Calculated properties

crystal  space group  case  theory  remark  result  measured
ZnCoRuTa  F-43m  (110) facet, 8.5 Å film  r²SCAN  -  surface formation energy 2.65 J/m2  -
GaLa4Sb  C2/c  -  PBEsol  -  volume 29.7 Å³ per atom  -
PdPt8  -  (110) slab, about 12 Å thick ({100} on the underlying cubic axes), with Ni for the outermost Pt  PBEsol  -  WF 4.81 eV  -
O3-sodium titanium disulfide  -  (11-20) facet, 3.5 Å film  PBEsol  -  WF 3.66 eV  -
ZnMg2O3  Ama2  (010) facet, 11.9 Å film  r²SCAN  -  E_vac − E_CBM 3.22 eV  -
V8MoW3Ni4  I4/mmm  -  HSE06  -  density of states within about 0.4 eV of the Fermi energy 0.864 states/eV per atom  -
NbTiO4  Pmma  -  r²SCAN  -  a-axis length 3.910 Å; b-axis length 6.251 Å; lattice constant c 8.936 Å; ρ 3.113 g/cc; mean distance to the closest neighbouring atom 1.894 Å; smallest interatomic separation 1.850 Å  -
FeMgRb2H6  P-3m1  (11-20) facet, 11.9 Å film  HSE06  -  slab thickness between the outermost nuclei 10.94 Å; smallest interatomic separation 1.628 Å  -
ordered Sc4Sn0.5Ge1.5N  Amm2  -  HSE06  -  theoretical bandgap 0.00 eV  -
In3PAs2  I-4m2  -  PET-MAD-S 1.6+D3(BJ) (machine-learned potential)  -  Hill shear modulus 25.52 GPa; polycrystalline Young's modulus (Hill) 67.11 GPa; elastic tensor component C11 100.5 GPa; elastic tensor component C12 30.57 GPa; elastic tensor component C13 50.08 GPa; elastic tensor component C33 81.83 GPa  -
Cu2Sr5O8  I4/mmm  -  r²SCAN  -  a-axis length 8.067 Å; lattice constant c 6.518 Å  -
ordered In0.4Al0.6P  I-4m2  neutral In-on-Al antisite (InAl) (site 2 of 2), 30-atom cell  r²SCAN  -  mean outward relaxation of the nearest neighbours around the defect 0.141 Å; largest host-atom relaxation distance 0.141 Å  -
AgRbBr3  I4/m  neutral Ag vacancy (VAg) (site 2 of 2), 30-atom cell  r²SCAN  -  density of states within about 0.4 eV of the Fermi energy 0.352 states/eV per atom  -
GaCu2Ca2  C2/c  -  r²SCAN  -  volume 20.4 Å³ per atom  -
Pd2Cr5V  P-4m2  -  PBEsol  -  incompressibility 248 GPa  -
YScAsTe  R3m  -  r2SCAN+D3(BJ)-ATM  -  formation energy per atom -1.64 eV/atom  -
ordered HfS0.25Se1.5Te0.25  P3m1  neutral Se vacancy (VSe) (site 5 of 6), 36-atom cell, from the pure elements  rVV10  -  formation energy 3.55 eV  -
KAgF4  I4/mcm  O substituting for F, 12.5% O  TASK  -  net magnetic moment of the simulation cell (spin only) 1 μB; highest spin moment of any atom 0.871 μB  -
AlBP2  Pmn21  substitutional In impurity at the Al site (InAl), 1 in 8  LDA  doubtful: it includes the strain energy of another functional's geometry  substitution energy E_sub 1.23 eV  -
pyrite-type tin dioxide  -  substitutional Lu impurity at the Sn site (LuSn), 1 in 8  PBEsol  -  theoretical maximum gap around the Fermi energy 1.264 eV; theoretical energy gap between occupied and unoccupied states 0.000 eV  undoped SnO2 (rutile, P42/mnm): band gap 3.7 eV (0 K)
Rh6Sc2B  Fm-3m  (111) facet, 4.6 Å film  MACE-MPA-0 (machine-learned potential)  -  surface formation energy 1.87 J/m2  -
V2Si2O7  Fd-3m  substitutional N impurity at the O site (N_{O}) (next to 2 Si), 1 in 28  PBEsol  -  net magnetic moment of the simulation cell (spin only) 15 μB; highest spin moment of any atom 1.645 μB  -
Ga3In4P3As4  Cm  -  HSE06  -  theoretical maximum gap around the Fermi energy 0.689 eV; theoretical energy gap between occupied and unoccupied states 0.689 eV  -
NaTaN2  I-42d  -  PET-MAD-S 1.6 (machine-learned potential)  -  incompressibility 62 GPa  -
ZrCdTlF7  Cmcm  substitutional Cu impurity at the Cd site (CuCd), 1 in 4  r²SCAN  doubtful  theoretical maximum gap around the Fermi energy 3.351 eV  -
Mn2IrCo2PtGa2  P-4m2  neutral Ga-on-Mn antisite, 32-atom cell, from the pure elements  PET-OMat-S (machine-learned potential)  -  formation energy -0.13 eV  -
orthorhombic SnTi3  -  (010) facet, 15.6 Å film  MS1  -  theoretical bandgap 0.00 eV  -
Ni2P2O7  C2/m  (110) surface, 9.9 Å film  r2SCAN+rVV10  not the ground state  E_vac − E_CBM 5.04 eV  -
In2Ti3  R-3m  (10-11) facet, 11.7 Å film  r²SCAN  doubtful  WF 4.19 eV  -
Sn3CuCo  P63mc  -  MS-PBEl  -  density of states within about 0.4 eV of the Fermi energy 0.405 states/eV per atom  -
Ga3Re  P42/mnm  (100) facet, 12.9 Å film  r²SCAN  -  WF 4.42 eV  -
Pt4Pd4Bi  I4/mmm  (100) surface, 4.2 Å film  rev-vdW-DF2  -  density of states within about 0.2 eV of the Fermi energy 1.814 states/eV per atom  -